DFT results

free-standing (111) slab of monoclinic (P21/c) HfO2 with 3 cation layers, with 4 H2O taken up on each face per 49 Å² cell / r2SCAN+rVV10 (remark: not checked against measurements) / cation interlayer distance d_1,2, counted from the surface and averaged over the two sides of the slab: 2.819 Å
amorphous In-Ga-Zn-O (In:Ga:Zn = 1:1:2), O atom (bonded to 1 In and 2 Zn; 2.78 Å from the defect) at interstitial H (charge -1; as H on metal; nearest metals In at 1.8 Å, In at 1.9 Å, Zn at 2.2 Å, Zn at 2.9 Å and Zn at 3.2 Å) / LAK on r2SCAN geometries (remark: such values missed their lab check; a learned potential made the glass; usually not the lowest form at this charge; includes a lasting rearrangement of the glass; the sign means little, as η is near 1) / ¹⁷O NMR quadrupolar coupling parameter C_Q: 2.96 MHz
adsorbed layer of NH on Si-terminated CoSi2(111), 1.12 nm² cell / optB88-vdW//rev-vdW-DF2 (remark: not checked against measurements; the surface itself rearranges; at best metastable in rev-vdW-DF2; lies above a mixture of thinner and denser layers in rev-vdW-DF2) / E_f per adsorbate at 13.5 nm⁻² (average, referenced to NH3(g) and H2(g)): 0.06 eV
amorphous In-Ga-Zn-O (In:Ga:Zn = 1:2:1), Ga atom (neighbours O at 1.90, 1.94, 1.96, 1.99 and 2.09 Å; nearest metal In at 2.87 Å; 3.3 Å from the defect) at interstitial H (charge 0; as H on metal; nearest metals Zn at 1.7 Å, Ga at 2.5 Å, Ga at 2.8 Å, Ga at 2.9 Å and In at 2.9 Å) / DFT-r2SCAN (remark: a learned potential made the glass; this method's Ga and In couplings were 30 to 70% too small in two measured radicals; the isotropic part lacks core polarization; this form is never the stable one in HSE06) / Fermi contact term of the ⁶⁹Ga nucleus: -20.5 MHz / principal hyperfine parameter A_ii(⁶⁹Ga), smallest by absolute value: -19.2 MHz / principal value of A(⁶⁹Ga) with the second-largest magnitude: -21.0 MHz / gallium-69 principal hyperfine parameter A of largest magnitude: -21.3 MHz